formula  symmetry  system  theory  remark  result
α-cristobalite SiO2(101) with 4.9 single silanols per nm²  -  band of the Hf-C stretch of CH3 bonded to Hf (mixed with the torsion of OH bonded to Si; one mode per cell) at the reacting site after the step O-H* + HfCp2Me2 → O-Hf(C5H5)2Me* + CH4, 1.6 nm² cell  r²SCAN+rVV10  such values missed their lab check in r2SCAN+rVV10; the product may have lower forms  harmonic frequency 478 1/cm; ν̃_harm with H replaced by ²H 429 1/cm
3C-SiC  F-43m  P on Si's site next to interstitial H, 3C polytype, charge 0, C3v symmetry, local vibrational mode: the highest of 4 found about its light atoms, 2-fold degenerate  r²SCAN  the defect has a further local mode, which wasn't calculated  harmonic vibrational frequency 1456 1/cm; harmonic vibrational wavenumber (fewer displacements, as in the comparison of functionals) 1459 1/cm; ω_harm (defect H → D) 1071 1/cm
clean Si(001)-2×1  -  band of the Si-H stretch of SiH3 bonded to C (the higher in wavenumber of 2 such; one mode per cell) at the reacting site after the step SiH4(g) → SiH3* + H* (at the two atoms of one dimer (bare Si and bare C)), 2.4 nm² cell  rev-vdW-DF2  another conformer than in r2SCAN+rVV10; the product may have lower forms  harmonic frequency 2145 1/cm
hydroxylated α-Al2O3(1-102), with 4.1 terminal OH and 4.1 bridging OH per nm²  -  band of the antisymmetric deformation of CH3 bonded to Si (6 modes per cell) at the reacting site after the step O-H* + SiMe3(NMe2) → O-SiMe3* + HNMe2, 1.2 nm² cell  r²SCAN+rVV10  such values missed their lab check in r2SCAN+rVV10; the product may have lower forms  harmonic vibrational frequency (intensity-weighted average) 1454 1/cm; ν̃_harm with H replaced by ²H 1049 1/cm
AlN(10-10) surface with each top-layer Al capped by one OH and each top-layer N by one H  -  band of the symmetric Si-C stretch of CH3 bonded to Si (one mode per cell) at the reacting site after the step O-H* + SiMe3(NMe2) → O-SiMe3* + HNMe2, A_cell = 0.9 nm²  r²SCAN+rVV10  the product may have lower forms  harmonic frequency 648 1/cm
clean Ir(111)  -  band of the umbrella of CH3 bonded to Ir (one mode per cell) at the reacting site before the step Me* → CH2* + H* (earlier: Me is adsorbed alone), A_cell = 1.0 nm²  r²SCAN+rVV10  such values missed their lab check in r2SCAN+rVV10  harmonic frequency 1201 1/cm; ν̃_harm with H replaced by ²H 913 1/cm
polar orthorhombic HfO2  Pca2_1  scandium substitutional on hafnium complexed with a carbon substitutional on oxygen, charge +3, at a 3-fold site of O, C1 symmetry, local vibrational mode: the 2nd highest of 3, an asymmetric O-C-O stretch  RPBE at r²SCAN's lattice  its lab check passed, but had no case like this  harmonic vibrational frequency 1132 1/cm
NH2/NH-terminated β-Si3N4(0001) (6.0 NH2 nm⁻², 6.0 NH nm⁻²)  -  band of the wag of CH2 bonded to C and N (mixed with the umbrella of CH3 bonded to C; 2 modes per cell) at the reacting site before the step N-Hf(NH2)(NEtMe)2* + NH3 → N-Hf(NH2)2(NEtMe)* + HNEtMe (earlier: Hf(NEtMe)4 binds at N-H and loses NEtMe as HNEtMe, then NH3 replaces the grafted group's NEtMe with NH2, releasing HNEtMe), A_cell = 1.5 nm²  r²SCAN+rVV10  such values missed their lab check in r2SCAN+rVV10  harmonic vibrational frequency (intensity-weighted average) 1385 1/cm
Ge(100)-(2×1), with one H on each dimer atom  -  band of the antisymmetric N-C stretch of CH3 bonded to N (3 modes per cell) at the reacting site after the step Ge-H* + Hf(NMe2)4 → Ge-Hf(NMe2)3* + HNMe2, 1.3 nm² cell  GGA-PBEsol  the product may have lower forms  harmonic vibrational frequency (intensity-weighted average) 1181 1/cm
h-BN  -  interstitial hydrogen atom complexed with a boron-on-nitrogen antisite, at the measured lattice, charge 0, Cs symmetry, local vibrational mode: the only one, mainly a stretch of B-H  RPBE  -  harmonic vibrational frequency 2327 1/cm
bare Al(111)  -  band of the antisymmetric Al-F stretch of F bonded to two Al (one mode per cell) at the reacting site after the step MoF6 → MoF5* + F*, 1.1 nm² cell  rev-vdW-DF2  such values missed their lab check in r2SCAN+rVV10; the product may have lower forms  harmonic frequency 349 1/cm
a-InGaZnO4 (6.9 OH/nm²)  -  band of the rock of CH3 bonded to C (the 2nd highest in wavenumber of 3 such; one mode per cell) at the reacting site after the step O-AlMe(OiPr)* + H2O → O-Al(OH)(OiPr)* + CH4 (earlier: AlMe2(OiPr) monomer binds at O-H and loses Me as CH4), A_cell = 1.2 nm²  GGA-PBEsol  such values missed their lab check in r2SCAN+rVV10; one small patch, and a learned potential made the glass; the product may have lower forms  harmonic frequency 1093 1/cm
zinc-blende InP  F-43m  P on In's site next to Se on P's site, charge +1, C3v symmetry, local vibrational mode: the 3rd highest of 5, mostly of atoms other than the defect's P, 2-fold degenerate, in a phonon gap  r²SCAN  its lab check passed, but had no case like this  harmonic vibrational frequency 282 1/cm; harmonic frequency calculated in the 64-atom host supercell with one k-point 280 1/cm
c-In2O3  -  interstitial fluorine atom, charge 0, C1 symmetry, local vibrational mode: the highest of 2, mostly of atoms other than the defect's F  r²SCAN  its lab check passed, but had no case like this  harmonic vibrational frequency 671 1/cm; harmonic vibrational frequency with ¹⁸O substituted for ¹⁶O at an O site 2.47 Å from the defect F atom 650 1/cm
wurtzite ZnO  P63mc  Na on Zn's site next to interstitial Li, charge 0, Cs symmetry, local vibrational mode: the highest of 2  HSE06 at r²SCAN's lattice  its lab check passed, but had no case like this; the structure may be metastable in r2SCAN  harmonic vibrational frequency 666 1/cm
zinc-blende ZnS(110) with 1 ML of H2S (one per surface Zn), one-third dissociated into SH and H  -  band of the wag of SH2 bonded to Zn (mixed with the rock of SH2 bonded to Zn; the 2nd highest in wavenumber of 3 such; one mode per cell) at the reacting site after the step S-H* + MoO2Cl2 → S-MoO2Cl* + HCl, A_cell = 1.2 nm²  GGA-PBEsol  the product may have lower forms  harmonic frequency 620 1/cm
bare Mo(110)  -  band of the C-H stretch of CH3 bonded to In and Mo (the higher in wavenumber of 2 such; one mode per cell) at the reacting site after the step InMe3 → InMe2* + Me*, 1.1 nm² cell  GGA-PBEsol  such values missed their lab check in r2SCAN+rVV10; the product may have lower forms  harmonic frequency 2965 1/cm